{"compound": "Hg3O(AsO4)", "space_group": "P21/c", "method": "DFT-r2SCAN", "volume per atom [A^3/atom]": 15.9}